PET-OMat-S (machine-learned potential) gives In3PtRh2Y3 [P-62m, #189] an incompressibility of 92 GPa.
SevenNet-0 (machine-learned potential) predicts that Ag6CuCo5 [Cmmm, #65] has an incompressibility of 111 GPa.
MACE-MPA-0 (machine-learned potential) predicts that BaSrZn2 [R3m] has an incompressibility of 15 GPa.
GGA-PBEsol gives Al2GaInSb4 [R3m, #160] an incompressibility of 50 GPa.
PET-MAD-S 1.6 (machine-learned potential) predicts that PdRb2SSe [C2/m, #12] (C2/m ordering, 50% unlike pairs) has an incompressibility of 33 GPa.
EAM (force field) gives Al5CuFe4 [P4/mmm, #123] an incompressibility of 72 GPa.
PET-OMat-S (machine-learned potential) gives TaNb5N6 [Amm2] an incompressibility of 321 GPa.
MACE-MPA-0 (machine-learned potential) predicts that NiCo5Si6 [C2/m, #12] has an incompressibility of 249 GPa.
AM05 predicts that InAgSe2 [P4_2/m, #84] has an incompressibility of 6 GPa. Measurements on InAgSe2 (chalcopyrite, I-42d) find a bulk modulus of 42 GPa.
HSE gives Mg5CdTe6 [P3m1, #156] an incompressibility of 38 GPa.
PET-OMat-S (machine-learned potential) predicts that CaCoC [P4/nmm] has an incompressibility of 69 GPa.
optB88-vdW gives CaSe [P6_3/mmc, #194] an incompressibility of 50 GPa. Measurements on CaSe (Fm-3m) find a bulk modulus of 52 GPa (298 K, isothermal).
GGA-PBEsol gives Ga4Ni5Mn [P4/mmm, #123] an incompressibility of 176 GPa.
MACE-MPA-0 (machine-learned potential) gives PbGe5 [P2_1/m, #11] an incompressibility of 54 GPa.
r²SCAN gives Cu4PtU [F-43m, #216] an incompressibility of 180 GPa.
HSE gives AlZn4Hf5 [P4/mmm, #123] an incompressibility of 118 GPa.